Computed values

According to PBE0-D3(BJ) on r²SCAN+rVV10 geometries, one NH3 molecule in amorphous SiO2 with one OH group per six Si atoms (Si36O75H6 model) (at one cell's lowest site, centred 1.99 Å from the nearest atom of the undisturbed glass, closest contact N to H 1.57 Å) (remark: not checked against measurements; the glass is a bond-switching model) has a solution energy E_sol (gas-phase reference, negative = bound) of -0.69 eV.

According to DFT (r2SCAN), interstitial W in Nb4N3 in I4/mmm (remark: not checked against measurements) has a W defect formation energy (reference: elemental bulk W) of 8.05 eV.

According to PBEsol on r²SCAN geometries, Mo on Ta's site in TaN in P-6m2 (remark: not checked against measurements) has a solution energy of Mo relative to bulk Mo and bulk Ta of 1.35 eV.

At the RPBE on r²SCAN geometries level, a single interstitial Ti atom in a-Ti42Si8N50 (relaxed from the largest voids, mean over sites) (remark: not checked against measurements; a learned potential made the glass) shows a formation energy in the Ti-rich limit (bulk Ti reference) of -1.26 eV.

According to RPBE on r²SCAN geometries, the point defect Ru_N in Ti2CN in I4_1/amd (an ordered alloy) (remark: not checked against measurements) has an E_sol(Ru) vs. bulk Ru and N2 of 7.33 eV.

According to PBEsol on r²SCAN geometries, the point defect W_i in TaSi2 in P6_222 (remark: not checked against measurements) has a W defect formation energy (reference: elemental bulk W) of 5.71 eV.

According to r²SCAN+rVV10 on r²SCAN geometries, a single interstitial Al atom in a-MgSiO3 (charge +1, Fermi level at mid-gap, mean over cells' lowest sites) (remark: not checked against measurements; a learned potential made the glass) has a formation energy in the Al-rich limit (bulk Al reference) of -1.12 eV and an insertion energy relative to an isolated Al atom of -4.86 eV.

According to rev-vdW-DF2 on r²SCAN+rVV10 geometries, one Ne atom in TiO2 (amorphous) (at one cell's lowest site, centred 2.39 Å from the nearest atom of the undisturbed glass, closest contact Ne to O 2.51 Å) (remark: not checked against measurements; a learned potential made the glass) has a solution energy E_sol (gas-phase reference, negative = bound) of 0.34 eV.

At the PBEsol on r²SCAN geometries level, a single interstitial Ru atom in a-GeSe2 (charge +3, Fermi level at mid-gap, mean over cells' lowest sites) (remark: not checked against measurements; a learned potential made the glass; the guest binds to a flaw of the glass in some cells; charge or spin leaves the guest in some cells) shows a formation energy in the Ru-rich limit (bulk Ru reference) of 1.82 eV and an insertion energy relative to an isolated Ru atom of -5.95 eV.

At the r²SCAN+rVV10 level, one H2 molecule in amorphous SiO2 (at one cell's lowest site, centred 3.03 Å from the nearest atom of the undisturbed glass, closest contact H to O 2.74 Å) (remark: not checked against measurements; a learned potential made the glass) shows a solution energy E_sol (gas-phase reference, negative = bound) of -0.12 eV and an E_sol(with ZPE) − E_sol(without ZPE) of 0.05 eV.

At the RPBE on r²SCAN geometries level, Ga on Sc's site in Al3Sc in Pm-3m (remark: not checked against measurements) shows a solution energy of Ga relative to bulk Ga and bulk Sc of 2.51 eV.

At the RPBE on r²SCAN geometries level, the point defect Al_Co in CoSi2 in Fm-3m (remark: not checked against measurements) shows a solution energy of Al relative to bulk Al and bulk Co of 2.24 eV.

According to r²SCAN+rVV10 on r²SCAN geometries, an added calcium atom in sp²-hybridized amorphous BN (charge 0, mean over cells' lowest sites) (remark: not checked against measurements; the glass is a bond-switching model; the guest binds to a flaw of the glass in some cells; the glass settled further in some cells) has a formation energy in the Ca-rich limit (bulk Ca reference) of -2.63 eV and an insertion energy relative to an isolated Ca atom of -4.87 eV.

According to DFT (r2SCAN), a Mn-on-C substitution in titanium monocarbide in Fm-3m, No. 225 (remark: not checked against measurements) has a solution energy of Mn relative to bulk Mn and diamond of 5.48 eV.

At the RPBE level, B at a vacancy trap site in Co in Fm-3m (ferromagnetic, B next to 12 Co, including the vacancy's formation, B taken from B2H6 with release of H2) (remark: not checked against measurements) shows an E_sol (no ZPE) of 1.19 eV and a zero-point-corrected energy of solution ΔE_sol of 0.78 eV.

At the DFT (r2SCAN) level, an extra Ta atom in amorphous TiN (relaxed from the largest voids, mean over sites) (remark: not checked against measurements; a learned potential made the glass) shows a formation energy in the Ta-rich limit (bulk Ta reference) of -0.09 eV.